Calculated properties

Within DFT (PBE), V2NbTaO8 (P-1, no. 2) (spin-unpolarized) is found to have a cell parameter a of 4.777 angstrom, a b-axis length of 5.574 angstrom, a c-axis lattice parameter of 5.584 angstrom, a density of 6.325 g cm⁻³ and an average nearest-neighbor distance of 1.982 angstrom.
Within DFT (PBE), PtNi (R-3m, no. 166) (+2% (0001) biaxial strain) is found to have a cell parameter a of 2.768 angstrom, a c-axis lattice parameter of 12.57 angstrom, a density of 15.16 g cm⁻³, an average nearest-neighbor distance of 2.634 angstrom, a minimum distance from Ni to its nearest neighbors of 2.634 angstrom and a maximum distance from Ni to its first-shell neighbors of 2.768 angstrom.